{"compound": "CoSi(100) (P2₁3) on top of Zr₂InN(0001) (P6₃/mmc)", "method": "r2SCAN+rVV10", "work of separation [J/m²]": 4.30, "shortest interatomic distance across the interface [angstrom]": 2.36, "contact potential difference Φ(CoSi) − Φ(Zr₂InN) [eV]": -0.03}
{"compound": "ZrCr₂/GaAs(110) interface", "method": "r2SCAN with HSE06 band edges", "remark": "this method failed its lab check", "Schottky barrier Φn [eV]": 0.39, "Schottky barrier Φp [eV]": 0.84}
{"compound": "Cmc21 Sr2Nb2O7(010) on I4/mmm SnF4(001)", "method": "r2SCAN+rVV10", "work of separation [J/m²]": 0.19, "shortest interatomic distance across the interface [angstrom]": 2.63, "dipole potential step across the interface [eV]": 0.00}
{"compound": "HgF₂(111) (Fm3̄m) on top of InGaO₃(0001) (P6₃/mmc)", "method": "r2SCAN+rVV10", "work of separation [J/m²]": 1.28, "shortest interatomic distance across the interface [angstrom]": 1.84, "dipole potential step across the interface [eV]": -0.22}
{"compound": "interstitial lithium impurity at the film-substrate interface of Si₀.₇₅Ge₀.₂₅ on Si(110)", "system": "1.19×10¹⁴ per cm²", "method": "r2SCAN meta-GGA", "remark": "the alloy is an ordered stand-in", "relative energy of an interstitial in bulk silicon (main interface site as zero) [eV]": 0.06, "E_rel of the interface interstitial vs. the main interface site [eV]": 0.00, "relative energy of an interstitial in the bulk of Si₀.₇₅Ge₀.₂₅ (main interface site as zero) [eV]": -0.01}
{"compound": "MnAl(001) (P4/mmm) on top of BaAgP(101̄0) (P6₃/mmc)", "method": "r2SCAN+rVV10", "remark": "this method failed a lab check: work of separation", "work of separation [J/m²]": 1.60}
{"compound": "Sb(0001)/Mo-terminated SrMoO₃(001) (cubic perovskite type) interface", "method": "r2SCAN+rVV10", "work of separation [J/m²]": 0.87, "contact angle (CA) [°]": 0, "vertical distance across the interface [angstrom]": 2.46}
{"compound": "IrO₂(100) (P4₂/mnm) on AgInTe₂(110) (I4̄2d)", "method": "r2SCAN+rVV10 with HSE06 band edges", "remark": "this method failed a lab check: a barrier's change between two metals on one substrate", "Schottky barrier Φn [eV]": 0.85, "Schottky barrier Φp [eV]": -0.05}
{"compound": "Ni₃Ge/GaP(100) interface", "method": "r2SCAN meta-GGA", "areal energy density of the interface [J/m²]": 1.05}
{"compound": "MnIr(112) (P4/mmm) on Bi₂SiO₅(110) (Cmc2₁)", "method": "r2SCAN+rVV10 with HSE06 band edges", "remark": "this method failed a lab check: a barrier's change between two metals on one substrate", "Schottky barrier Φp [eV]": 2.41}
{"compound": "HfB₁₂(110) (Fm3̄m) on top of Y₂O₃(110) (Ia3̄)", "method": "r2SCAN+rVV10", "shortest interatomic distance across the interface [angstrom]": 1.48, "dipole potential step across the interface [eV]": 2.42}
{"compound": "V(110) (Im3̄m) on MoO₃(100) (Pnma)", "method": "r2SCAN+rVV10 with HSE06 band edges", "remark": "this method failed a lab check: a barrier's change between two metals on one substrate", "Schottky barrier Φn [eV]": 0.16, "Schottky barrier Φp [eV]": 3.04}
{"compound": "GaSb covered by a-SiO₀.₄₄N₁.₀₄", "method": "dielectric-dependent PBE0", "remark": "a learned potential made the glass; this method failed its lab check", "calculated electronic band gap of the insulating layer [eV]": 5.788}
{"compound": "MnAl(001) (P4/mmm) on Cu₂HgGeS₄(001) (I4̄2m)", "method": "r2SCAN+rVV10 with HSE06 band edges", "remark": "this method failed a lab check: a barrier's change between two metals on one substrate", "Schottky barrier Φn [eV]": 0.52, "Schottky barrier Φp [eV]": 0.57}
{"compound": "Rh₂P/6H-SiC(0001̄) interface", "method": "r2SCAN meta-GGA", "areal energy density of the interface [J/m²]": 1.46}
{"compound": "YRh₅/ZnSe(110) interface", "method": "r2SCAN with HSE06 band edges", "remark": "this method failed its lab check", "Schottky barrier Φn [eV]": 0.77, "Schottky barrier Φp [eV]": 1.52}
{"compound": "GaN covered by a-Ga₂Mg₂O₅", "method": "r2SCAN with hybrid band edges", "remark": "a learned potential made the glass", "valence band discontinuity (barrier for holes from GaN into Ga₂Mg₂O₅) [eV]": 1.547}
{"compound": "Ru₄Si₃(001) (Pnma) on top of Cs₂O(0001) (R3̄m)", "method": "r2SCAN+rVV10", "remark": "this method failed a lab check: work of separation", "work of separation [J/m²]": 0.62}
{"compound": "Ta₂O₅(111) (C2/c)/CaZnF₄(112) (I4₁/a) heterojunction", "method": "r2SCAN+rVV10 with HSE06 band edges", "VBO (Ta₂O₅ − CaZnF₄) [eV]": 2.58, "CBO (Ta₂O₅ − CaZnF₄) [eV]": -0.56}
{"compound": "ZrN/Si(100) interface", "method": "r2SCAN with HSE06 band edges", "remark": "this method failed its lab check", "Schottky barrier Φn [eV]": 0.32, "Schottky barrier Φp [eV]": 0.80}
{"compound": "P42/mnm SnO2(110) on Pm-3m SrTiO3(110)", "method": "r2SCAN+rVV10 with HSE06 band edges", "VBO (SnO₂ − SrTiO₃) [eV]": -0.97, "CBO (SnO₂ − SrTiO₃) [eV]": -1.45, "lab value": "the interface of SnO2 with SrTiO3: valence band offset = 0.85 eV (SrTiO3's edge is the higher)"}
{"compound": "BaMg₂Sb₂(101̄1) (P3̄m1)/Te₂SO₇(010) (Pmn2₁) heterojunction", "method": "r2SCAN+rVV10 with HSE06 band edges", "VBO (BaMg₂Sb₂ − Te₂SO₇) [eV]": 4.54, "CBO (BaMg₂Sb₂ − Te₂SO₇) [eV]": 0.88}
{"compound": "LuVO₄(100) (I4₁/amd) on top of CsAgO(110) (I4/m)", "method": "r2SCAN+rVV10", "work of separation [J/m²]": 0.37, "shortest interatomic distance across the interface [angstrom]": 2.82, "dipole potential step across the interface [eV]": 1.71}
{"compound": "Pbcn Mo2C(010) on P42/mnm TiO2(101)", "method": "r2SCAN+rVV10", "remark": "this method failed a lab check: work of separation", "work of separation [J/m²]": 2.80}